First-principles data

H penetration into C49-TiSi$_{2}$ through its Si-terminated (021) surface, axes a < c < b, the most weakly bound atom of an adsorbed layer of 9.8 H atoms/nm² (8 per cell), with the others left on the surface, from its most stable site up to 2.37 Å deep to that 2.37 to 4.73 Å deep by rev-vdW-DF2 (remark: not checked against measurements; the real surface would probably be partly covered by its own adatoms; metastable, as a structure with another adatom moved lies lower; a lower minimum on the outer side makes the barrier from there higher; the saddle leads to a state with another adatom moved; not the effective barrier, as the route passes a lower minimum that would trap the atom) => saddle-point energy relative to the initial site, ZPE not included 0.18 eV
diffusion of subsurface P toward the Sc-terminated ScSi(010) surface, axes c < a < b, 1.7 P atoms/nm², from its most stable site 2.15 to 4.3 Å deep to that on the surface by r2SCAN+rVV10 on rescaled rev-vdW-DF2 geometries (remark: not checked against measurements; run without spin, though it may be magnetic; the saddle leads to a state with a displaced host atom; not the effective barrier, as the route passes a lower minimum that would trap the atom) => saddle-point energy relative to the initial site, ZPE not included 0.85 eV
migration of atomic carbon out toward the stepped (10$\bar{1}$5) face of ruthenium, absorbed C (up to 2.15 Å deep) to adsorbed, each in its lowest-energy site, 1.0 atoms/nm² by BEEF-vdW on rescaled rev-vdW-DF2 geometries (remark: not checked against measurements; a lower route may have been missed; not the effective barrier, as the route passes a lower minimum that would trap the atom) => saddle-point energy relative to the initial site, ZPE not included 0.11 eV
outward diffusion of Cl at the Si-terminated hexagonal MoSi2(10-11) surface, 1.4 Cl atoms/nm², from its most stable site up to 2.15 Å deep to that on the surface by r2SCAN+rVV10 on rescaled rev-vdW-DF2 geometries (remark: not checked against measurements; metastable, as a structure with a displaced host atom lies over 1 eV lower; a lower route may have been missed; the saddle leads to a state with a displaced host atom; not the effective barrier, as the route passes a lower minimum that would trap the atom) => saddle-point energy relative to the initial site, ZPE not included 0.18 eV
N diffusion into the Si-terminated (112) surface of tetragonal WSi$_{2}$, 1.2 N atoms/nm², from the lowest-energy site within 2.15 Å below the surface to the lowest-energy site at a depth of 2.15–4.3 Å by r2SCAN+rVV10 on rescaled rev-vdW-DF2 geometries (remark: not checked against measurements; not the effective barrier, as the route passes a lower minimum that would trap the atom) => saddle-point energy relative to the initial site, ZPE not included 1.28 eV
diffusion of subsurface Cl toward the Si-terminated TaSi$_{2}$(10$\bar{1}$2) surface, absorbed Cl (up to 2.15 Å deep) to adsorbed, each in its lowest-energy site, 1.0 atoms/nm² by BEEF-vdW on rescaled rev-vdW-DF2 geometries (remark: not checked against measurements; a host atom moved far off its site; metastable, as a structure with a displaced host atom lies over 1 eV lower; the saddle leads to a state with a displaced host atom; not the effective barrier, as the route passes a lower minimum that would trap the atom) => saddle-point energy relative to the initial site, ZPE not included 0.09 eV
diffusion of subsurface O toward the Si-terminated Mo$_{3}$Si(110) surface, oxygen overlayer of 10.3 atoms/nm² (7 per cell), most loosely bound atom migrating from its most stable interstitial site in the top 2.15 Å to its most stable adsorption site, others left adsorbed by RPBE on rescaled rev-vdW-DF2 geometries (remark: not checked against measurements; metastable, as a structure with another adatom moved lies over 1 eV lower; not the effective barrier, as the route passes a lower minimum that would trap the atom) => saddle-point energy relative to the initial site, ZPE not included 0.01 eV
outward N diffusion step at the RhAl(110) surface terminated by Al and Rh, N areal density 1.3 nm⁻², from the energetically preferred site 2.15–4.3 Å below the surface to that in the top 2.15 Å by RPBE on rescaled rev-vdW-DF2 geometries (remark: not checked against measurements; not the effective barrier, as the route passes a lower minimum that would trap the atom) => saddle-point energy relative to the initial site, ZPE not included 0.29 eV